Computed values

Q: What does r2SCAN give for substitutional Ge at the Σ5(310)[001] symmetric tilt grain boundary in fcc Cu (germanium at an areal density of one atom per 0.20 nm² of interface, tensile loading normal to the interface at 0 K, no transverse strain allowed, 40-site bicrystal with a minimum width of 3.6 Å and interfaces 12 Å apart) (remark: not checked against measurements; usually a few % past an instability)?
A: The theoretical strength σ$_{th}$ (maximum normal stress in tension) is 13.8 GPa.